DFT results

NaMoTl2F6 [Fm-3m] / HSE06 hybrid DFT / formation energy -2.37 eV/atom
PtNi3O6 [R3] / TM / largest spin moment on one atom 1.477 μB
MnNi2Ga [P4/mmm], in the unit cell of MnIr2Ga / PBEsol+DMFT / theoretical band gap 0.00 eV [experimental value: unstrained MnNi2Ga (phase not stated): band gap = 0 eV (metallic, no gap)]
Ta2V2CN [Imm2] / PET-OMat-S (machine-learned potential) / formation energy -0.61 eV/atom